Simulation summary

bare Pnma-NiSi(010) (shortest cell edge along b), Ni atom (in C3NiO3; bonded to 3 C, and to Si and 2 Ni of the surface) of reacted Ni(CO)4 (split into C3NiO3 (on Ni and Si) and CO (on Ni)), coverage 0.89 per nm²; r²SCAN ΔSCF on r²SCAN+rVV10 geometries (remark: its lab check passed, but had no case like this; the thin slab distorts; the surface is metastable, as it has a lower form; other products may be lower; less sure for a transition metal in a compound); Ni 2p3/2 chemical shift referenced to the substrate's own Ni 2p3/2 line: 0.45 eV; Ni 2p3/2 XPS shift due to initial-state effects, measured from the substrate's own peak: 0.28 eV; relaxation contribution to the Ni 2p3/2 chemical shift with respect to the substrate peak: 0.17 eV